Relaxed structures from a DFT study of SiH2 adsorbed on Si-terminated Mo3Si(110) precovered with 5.9 O per nm²

They can include metastable forms and reference structures, such as a clean host or a free molecule. Learned potentials proposed many of the starting structures, and made any amorphous part.

A slab (H2Mo48O8Si25), relaxed in rev-vdW-DF2 with the first 32 atoms held:
83
Lattice="11.9807 0 0 -3.9936 11.2955 0 0 0 22.5" pbc="T T F"
Si 5.99 0 6
Si 9.984 1.412 6
Si 1.997 2.824 6
Si 5.99 4.236 6
Si -1.997 5.648 6
Si 1.997 7.06 6
Si 5.99 8.472 6
Si -1.997 9.884 6
Mo 0.499 0.706 6.865
Mo 3.494 0.706 6.865
Mo -0.499 3.53 6.865
Mo 8.486 3.53 6.865
Mo 4.493 6.354 6.865
Mo 7.488 6.354 6.865
Mo 0.499 9.178 6.865
Mo 3.494 9.178 6.865
Mo 7.987 0.706 7.729
Mo 5.99 2.118 7.729
Mo 3.994 3.53 7.729
Mo 1.997 4.942 7.729
Mo 0 6.354 7.729
Mo -1.997 7.766 7.729
Mo 7.987 9.178 7.729
Mo 5.99 10.589 7.729
Mo 1.498 2.118 8.594
Mo 10.483 2.118 8.594
Mo 6.489 4.942 8.594
Mo 9.485 4.942 8.594
Mo 2.496 7.766 8.594
Mo 5.491 7.766 8.594
Mo -1.498 10.589 8.594
Mo 1.498 10.589 8.594
Si 3.977 1.411 9.442
Si 3.987 5.638 9.41
Si 7.986 11.282 9.439
Si 7.983 2.839 9.462
Si -0.017 4.233 9.457
Si 7.995 7.047 9.453
Si 0.017 8.474 9.468
Si 4.003 9.898 9.454
Mo 6.508 0.778 10.343
Mo 5.436 3.482 10.342
Mo 2.547 3.593 10.326
Mo 1.477 6.259 10.309
Mo -2.505 9.091 10.299
Mo 6.577 9.214 10.318
Mo 9.463 0.624 10.37
Mo -1.44 6.425 10.376
Mo 1.924 0.696 11.132
Mo -0.032 2.113 11.137
Mo 5.913 6.375 11.118
Mo 3.969 7.82 11.13
Mo 9.921 3.562 11.166
Mo 7.924 5.022 11.163
Mo 1.972 9.194 11.157
Mo -0.064 10.591 11.203
Mo 4.288 2.048 12.145
Mo 7.501 2.227 12.125
Mo 0.455 4.852 12.077
Mo 3.538 5.11 12.186
Mo -0.437 7.751 12.239
Mo 8.385 7.753 12.155
Mo 7.527 10.507 12.209
Mo 4.543 10.586 12.215
Si 1.914 2.88 12.718
Si 5.971 4.21 12.734
Si -1.957 5.56 12.742
Si 2.012 7.088 12.682
Si 5.858 8.414 12.716
Si -2.031 9.913 12.699
Si 2.04 11.214 12.73
Si 10.213 1.462 12.775
O 9.225 2.706 13.231
O 4.514 0.259 13.276
O 8.505 5.913 13.253
O 10.088 0.032 13.609
O 7.334 0.513 13.578
O -0.633 5.987 13.636
O -1.93 8.464 13.555
O 7.239 8.813 13.602
H 3.383 5.046 14.005
Si 4.128 3.524 14.106
H 4.15 3.53 15.597

A slab (H2Mo48O8Si25), relaxed in rev-vdW-DF2 with the first 32 atoms held:
83
Lattice="11.9807 0 0 -3.9936 11.2955 0 0 0 22.5" pbc="T T F"
Si 5.99 0 6
Si 9.984 1.412 6
Si 1.997 2.824 6
Si 5.99 4.236 6
Si -1.997 5.648 6
Si 1.997 7.06 6
Si 5.99 8.472 6
Si -1.997 9.884 6
Mo 0.499 0.706 6.865
Mo 3.494 0.706 6.865
Mo -0.499 3.53 6.865
Mo 8.486 3.53 6.865
Mo 4.493 6.354 6.865
Mo 7.488 6.354 6.865
Mo 0.499 9.178 6.865
Mo 3.494 9.178 6.865
Mo 7.987 0.706 7.729
Mo 5.99 2.118 7.729
Mo 3.994 3.53 7.729
Mo 1.997 4.942 7.729
Mo 0 6.354 7.729
Mo -1.997 7.766 7.729
Mo 7.987 9.178 7.729
Mo 5.99 10.589 7.729
Mo 1.498 2.118 8.594
Mo 10.483 2.118 8.594
Mo 6.489 4.942 8.594
Mo 9.485 4.942 8.594
Mo 2.496 7.766 8.594
Mo 5.491 7.766 8.594
Mo -1.498 10.589 8.594
Mo 1.498 10.589 8.594
Si 3.964 1.409 9.445
Si -0.013 4.24 9.449
Si 3.995 5.635 9.415
Si 7.983 2.843 9.466
Si 8.001 7.051 9.45
Si 0.015 8.452 9.45
Si 3.995 9.894 9.46
Si -3.988 11.289 9.465
Mo 6.52 0.772 10.312
Mo 5.437 3.478 10.34
Mo 2.545 3.598 10.311
Mo 1.499 6.249 10.311
Mo -2.508 9.099 10.34
Mo 6.561 9.204 10.297
Mo 9.462 0.626 10.37
Mo -1.436 6.417 10.38
Mo -0.027 2.149 11.12
Mo 5.905 6.386 11.118
Mo 3.957 7.813 11.138
Mo 1.931 0.712 11.188
Mo 9.916 3.575 11.161
Mo 7.925 5.033 11.155
Mo 1.953 9.179 11.164
Mo -0.027 10.567 11.177
Mo 4.333 2.026 12.116
Mo 7.488 2.227 12.114
Mo 0.463 4.85 12.084
Mo 3.546 5.07 12.21
Mo -0.397 7.684 12.25
Mo 8.375 7.768 12.159
Mo 7.47 10.54 12.191
Mo 4.497 10.611 12.219
Si 5.862 0.117 12.723
Si 1.956 2.905 12.706
Si 5.996 4.247 12.719
Si -1.962 5.549 12.749
Si 2.033 7.051 12.696
Si 5.844 8.445 12.71
Si 10.211 1.494 12.776
Si -1.83 9.856 12.753
O 9.201 2.728 13.22
O 8.504 5.922 13.25
O -2.767 11.103 13.271
O 10.038 0.077 13.616
O 7.292 0.419 13.563
O -1.94 8.42 13.573
O 7.231 8.842 13.588
O -0.634 5.952 13.65
H 3.455 4.936 14.036
Si 4.266 3.433 14.129
H 4.398 3.526 15.613

A slab (H2Mo48O8Si25), relaxed in rev-vdW-DF2 with the first 32 atoms held:
83
Lattice="11.9807 0 0 -3.9936 11.2955 0 0 0 22.5" pbc="T T F"
Si 5.99 0 6
Si 9.984 1.412 6
Si 1.997 2.824 6
Si 5.99 4.236 6
Si -1.997 5.648 6
Si 1.997 7.06 6
Si 5.99 8.472 6
Si -1.997 9.884 6
Mo 0.499 0.706 6.865
Mo 3.494 0.706 6.865
Mo -0.499 3.53 6.865
Mo 8.486 3.53 6.865
Mo 4.493 6.354 6.865
Mo 7.488 6.354 6.865
Mo 0.499 9.178 6.865
Mo 3.494 9.178 6.865
Mo 7.987 0.706 7.729
Mo 5.99 2.118 7.729
Mo 3.994 3.53 7.729
Mo 1.997 4.942 7.729
Mo 0 6.354 7.729
Mo -1.997 7.766 7.729
Mo 7.987 9.178 7.729
Mo 5.99 10.589 7.729
Mo 1.498 2.118 8.594
Mo 10.483 2.118 8.594
Mo 6.489 4.942 8.594
Mo 9.485 4.942 8.594
Mo 2.496 7.766 8.594
Mo 5.491 7.766 8.594
Mo -1.498 10.589 8.594
Mo 1.498 10.589 8.594
Si 3.986 1.41 9.433
Si 7.976 2.819 9.429
Si 3.989 9.913 9.437
Si 11.969 0.009 9.466
Si 0.008 4.215 9.462
Si 4.017 5.659 9.453
Si 7.983 7.071 9.464
Si 0.011 8.47 9.474
Mo 6.493 0.796 10.302
Mo 5.426 3.48 10.338
Mo 2.544 3.595 10.318
Mo 1.468 6.287 10.329
Mo -1.461 6.423 10.305
Mo -2.551 9.142 10.342
Mo 6.5 9.26 10.349
Mo 9.42 0.666 10.382
Mo 2.061 0.689 11.13
Mo 8.02 4.89 11.113
Mo 0.06 2.068 11.188
Mo 10.023 3.493 11.151
Mo 6.072 6.335 11.192
Mo 4.067 7.799 11.162
Mo 2.096 9.194 11.155
Mo 0.056 10.524 11.174
Mo 7.527 2.175 12.075
Mo 0.486 4.905 12.129
Mo 4.404 1.981 12.154
Mo 3.633 5.047 12.168
Mo -0.43 7.71 12.194
Mo 8.552 7.728 12.188
Mo 7.524 10.598 12.174
Mo 4.418 10.684 12.239
Si 5.965 0.037 12.713
Si 2.047 2.894 12.711
Si 6.076 4.166 12.725
Si 9.997 5.512 12.674
Si 2.166 7.012 12.712
Si 9.984 1.608 12.796
Si 5.836 8.479 12.769
Si -1.976 10.058 12.771
O 11.464 1.112 13.291
O 6.786 7.229 13.263
O -0.499 9.539 13.278
O 8.639 1.123 13.634
O 0.782 6.627 13.591
O -2.013 6.933 13.572
O -3.287 9.44 13.586
O 5.912 9.918 13.59
H 3.462 5.045 13.974
Si 4.242 3.468 14.108
H 4.303 3.578 15.595

A slab (Mo48O8Si24), relaxed in rev-vdW-DF2 with the first 32 atoms held:
80
Lattice="11.9807 0 0 -3.9936 11.2955 0 0 0 22.5" pbc="T T F"
Si 5.99 0 6
Si 9.984 1.412 6
Si 1.997 2.824 6
Si 5.99 4.236 6
Si -1.997 5.648 6
Si 1.997 7.06 6
Si 5.99 8.472 6
Si -1.997 9.884 6
Mo 0.499 0.706 6.865
Mo 3.494 0.706 6.865
Mo -0.499 3.53 6.865
Mo 8.486 3.53 6.865
Mo 4.493 6.354 6.865
Mo 7.488 6.354 6.865
Mo 0.499 9.178 6.865
Mo 3.494 9.178 6.865
Mo 7.987 0.706 7.729
Mo 5.99 2.118 7.729
Mo 3.994 3.53 7.729
Mo 1.997 4.942 7.729
Mo 0 6.354 7.729
Mo -1.997 7.766 7.729
Mo 7.987 9.178 7.729
Mo 5.99 10.589 7.729
Mo 1.498 2.118 8.594
Mo 10.483 2.118 8.594
Mo 6.489 4.942 8.594
Mo 9.485 4.942 8.594
Mo 2.496 7.766 8.594
Mo 5.491 7.766 8.594
Mo -1.498 10.589 8.594
Mo 1.498 10.589 8.594
Si 3.984 1.392 9.437
Si 7.984 2.815 9.428
Si 3.996 9.908 9.44
Si 11.97 0.013 9.479
Si -0.004 4.211 9.462
Si 4.024 5.668 9.459
Si 7.983 7.066 9.471
Si 0.003 8.472 9.474
Mo 6.51 0.784 10.302
Mo 5.431 3.455 10.304
Mo 2.541 3.601 10.311
Mo 1.444 6.295 10.32
Mo -1.471 6.421 10.307
Mo -2.55 9.145 10.347
Mo 9.426 0.668 10.381
Mo 6.503 9.25 10.351
Mo 2.064 0.694 11.145
Mo 7.992 4.861 11.131
Mo 2.096 9.189 11.145
Mo 0.078 2.087 11.22
Mo 10.017 3.489 11.159
Mo 6.066 6.317 11.202
Mo 4.066 7.785 11.172
Mo 0.058 10.528 11.17
Mo 4.483 2.037 12.103
Mo 7.497 2.166 12.107
Mo 0.49 4.924 12.127
Mo 3.602 4.98 12.073
Mo -0.435 7.712 12.194
Mo 8.552 7.724 12.194
Mo 7.52 10.594 12.182
Mo 4.435 10.661 12.229
Si 5.977 0.029 12.695
Si 2.115 2.894 12.706
Si 5.969 4.12 12.708
Si 9.989 5.506 12.675
Si 2.165 7.01 12.696
Si 9.976 1.606 12.794
Si 5.849 8.467 12.772
Si -1.972 10.061 12.777
O 11.459 1.111 13.291
O 6.796 7.22 13.274
O -0.495 9.538 13.28
O 8.636 1.106 13.631
O 0.781 6.62 13.58
O -2.012 6.927 13.574
O -3.283 9.438 13.588
O 5.917 9.908 13.593
